Task: estimate the MACE-MPA-0 (machine-learned potential) result for the neutral point defect V$_\text{Ti}$ (site 1 of 3) in Ti$_{3}$Hf$_{5}$C$_{8}$ (P1) (48-atom cell, from the pure elements).
Answer: formation energy 7.8 eV

Task: estimate the PET-OMat-S (machine-learned potential) result for the neutral point defect V$_\text{Ir}$ in AgIrRu$_{6}$ (P4/mmm) (32-atom cell, from the pure elements).
Answer: formation energy 3.5 eV